{"formula": "water-induced Ge–Si bond scission in aqueous GeH2(SiH3)-SiH3 (a molecular model of SiGe)", "case": "model with 6 extra explicit waters, reacting directly in pure water without forming an adduct", "xc": "ωB97M-V/SMD//B3LYP-D4", "remark": "this method missed its lab check; no saddle was found, so a constrained structure stands in for it", "Gibbs energy of the first transition state relative to the separated reactants (Ge-O forms, Ge-Si breaks and 2 H transfers, 25 °C) [kJ/mol]": 191.1}
{"formula": "the aqueous cleavage of the Si-O bond of Si(OH)3-OSi(CH3)3 (a cluster model of a silylated oxide or low-k film) by water", "case": "3 further explicit waters, in pure water, associative path", "xc": "LC-ωPBE-D3(BJ)/SMD//B3LYP-D4", "remark": "this method missed its lab check; in ωB97M-V/SMD it lies below a neighboring minimum, so is no barrier from that side", "ΔG_TS1 vs. isolated reactants (Si–O bond making plus 2 H transfers, T = 25 °C) [kJ mol⁻¹]": 92.8, "ΔG‡(TS2, H transfer) measured from the separated reactants at 25 °C [kJ mol⁻¹]": 93.5, "ΔG(separated reactants → Si-O cleavage TS3) at 25 °C [kJ mol⁻¹]": 81.4}
{"formula": "aqueous oxidation of the Ge-Ge bond of Ge(OGeH3)3-GeH3 (a cluster model of germanium under its native oxide) by H2O2", "case": "1 M etchant, +3 explicit H2O, multi-step oxidation", "xc": "ωB97M-V/C-PCM//B3LYP-D4", "remark": "this method missed its lab check; in ωB97M-V/SMD it lies below a neighboring minimum, so is no barrier from that side", "ΔG_TS1 vs. isolated reactants (Ge–O bond making plus 2 H transfers, T = 25 °C) [kJ mol⁻¹]": 78.8}
{"formula": "Si(CH3)F2–OSiH3 + H3O⁺(aq) (Si–O acid hydrolysis, low-k OSG cluster model)", "case": "3 additional explicit H₂O, etchant at 1 mol L⁻¹, associative reaction path", "xc": "ωB97M-V/C-PCM//B3LYP-D4", "remark": "this method missed its lab check; in ωB97M-V/SMD it lies below a neighboring minimum, so is no barrier from that side; probably too high, as the hydronium must stay beside the bond", "ΔG of TS1 for Si-O bond formation at 25 °C with respect to the separate reactants [kJ mol⁻¹]": 94.2, "Gibbs free energy of TS3 (Si-O bond cleavage and H transfer) relative to the separated reactants at 25 °C [kJ mol⁻¹]": 92.0}
{"formula": "rupture of the Si–N linkage of Si(NH2)F2–NH2 (a molecular model of silicon nitride) by HF and H3O⁺ acting together in water", "case": "microsolvated by 3 additional H2O, c(preassociated etchant) = 1 mol/L, associative path", "xc": "PBE0-D3(BJ)/SMD//B3LYP-D4", "remark": "this method missed its lab check", "free energy of TS1 (Si–F formation with H transfer) relative to the isolated reactants at 25 °C [kJ mol⁻¹]": 16.4}
{"formula": "water-induced Ge–O bond scission in aqueous Ge(OH)-OGeOH (a molecular model of GeO)", "case": "associative mechanism, in pure water, 3 extra water molecules treated explicitly", "xc": "ωB97M-V/C-PCM//B3LYP-D4", "remark": "this method missed its lab check; no saddle was found, so a constrained structure stands in for it", "ΔG of TS1 for Ge-O bond formation at 25 °C with respect to the separate reactants [kJ mol⁻¹]": 23.4}
{"formula": "the aqueous oxidation of the Si-Si bond of SiH2F-SiH3 (a cluster model of silicon) by peracetic acid with HF", "case": "3 further explicit waters, etchant at 1 mol/L, its parts already together, multistep oxidation", "xc": "ωB97M-V/C-PCM//B3LYP-D4", "remark": "this method missed its lab check; in ωB97M-V/SMD it lies below a neighboring minimum, so is no barrier from that side", "free energy of TS1 (Si–O formation with H transfer) relative to the isolated reactants at 25 °C [kJ mol⁻¹]": 40.5}
{"formula": "the aqueous cleavage of the Si-O bond of SiF3-OSi(CH3)3 (a cluster model of a silylated oxide or low-k film) by water", "case": "3 further explicit waters, in pure water, associative path", "xc": "ωB97M-V/C-PCM//B3LYP-D4", "remark": "this method missed its lab check; no saddle was found, so a constrained structure stands in for it", "ΔG of TS1 for Si-O bond formation at 25 °C with respect to the separate reactants [kJ mol⁻¹]": 40.9}